Simulation summary

Compound  Symmetry  Case  Method  Remark  Principal ¹¹B hyperfine value (smallest in size) [MHz]  Principal ¹¹B hyperfine value (middle in size) [MHz]  Principal ¹¹B hyperfine value (largest in size) [MHz]  Core-polarization part of the isotropic ¹¹B hyperfine coupling [MHz]
BN  F-43m  Cr on B's site, charge +1, spin 1, about Td symmetry, nucleus: B with 4 N at 1.56 to 1.57 Å, 3.62 Å from the atom with the most spin, mean of 6 alike  HSE06  in a test radical the isotropic part was over 25% off the all-electron value  -0.40  -0.41  1.35  0.00